Computed values

SiTe2 (space group #14) by r²SCAN+rVV10 -> elastic constant (C46) 3.1 GPa
CuAg2ZnGa (space group #44) by r²SCAN -> elastic constant (C11) 153 GPa, elastic constant (C12) 63.9 GPa, elastic constant (C13) 61.8 GPa, elastic constant (C22) 183 GPa, elastic constant (C23) 85.7 GPa, elastic constant (C33) 179 GPa
K2LiBP2O8 (space group #14) by r²SCAN -> elastic constant (C44) 43.8 GPa, elastic constant (C55) 33.1 GPa, elastic constant (C66) 28.0 GPa, elastic constant (C15) -7.3 GPa, elastic constant (C25) -16.5 GPa, elastic constant (C35) -2.0 GPa
Sr2Pt5Ga4 (space group #69) by r²SCAN -> elastic constant (C11) 220 GPa, elastic constant (C12) 64.1 GPa, elastic constant (C13) 96.9 GPa, elastic constant (C22) 140 GPa, elastic constant (C23) 75.5 GPa, elastic constant (C33) 202 GPa
ScZrCoSi2 (space group #12) by r²SCAN -> elastic constant (C11) 278 GPa, elastic constant (C12) 97.9 GPa, elastic constant (C13) 68.4 GPa, elastic constant (C22) 246 GPa, elastic constant (C23) 73.8 GPa, elastic constant (C33) 279 GPa
La2AsP (space group #123) by r²SCAN+rVV10 -> elastic constant (C11) 133 GPa, elastic constant (C12) 64.2 GPa, elastic constant (C13) 26.7 GPa, elastic constant (C33) 172 GPa, elastic constant (C44) 34.5 GPa, elastic constant (C66) 72.5 GPa
Y2Ru5B4 (space group #69) by r²SCAN -> elastic constant (C11) 316 GPa, elastic constant (C12) 160 GPa, elastic constant (C13) 92.7 GPa, elastic constant (C22) 279 GPa, elastic constant (C23) 166 GPa, elastic constant (C33) 344 GPa
RbY(TeO3)2 (space group #62) by r²SCAN -> elastic constant (C44) 28.3 GPa, elastic constant (C55) 22.7 GPa, elastic constant (C66) 28.6 GPa